DFT results

r2SCAN+DMFT at 600 K with no U on the anions predicts that Cl₄MnZn [R-3m, No. 166] has a solar absorptance of a 200 nm film by DMFT of 0.0 % and an absorption coefficient at 633 nm by DMFT of 0.0 per μm.